First-principles data

SnO2 (tin(IV) oxide) [Pbca], neutral tin vacancy, 48-atom cell by DFT (PBEsol) => mean outward shift of the defect site's first shell of neighbours 0.109 Å, largest shift of a host atom 0.517 Å
ScInN2 [C2/m], (010)-oriented surface, 4.9 Å film by MACE-MPA-0 (machine-learned potential) => surface energy 2.0 J/m²
Ga2TeS, sheet by DFT (PBEsol) (remark: doubtful) => ionization energy 4.8 eV
In2AlAs2Sb [Imm2] by SevenNet-0 (machine-learned potential) => bulk modulus 46 GPa